{"compound": "α-GaN", "system": "P dopant on a N site next to a Li dopant on a Ga site (P(N)–Li(Ga)), charge state -1, total spin 1/2, approximate point group C3v", "method": "PBEsol on HSE06 geometries", "net spin magnetization summed over all Ga sites [electrons]": 0.08, "net spin magnetization summed over all Li sites [electrons]": 0.04, "net spin magnetization summed over all N sites [electrons]": 0.46, "net spin magnetization summed over all P sites [electrons]": 0.42}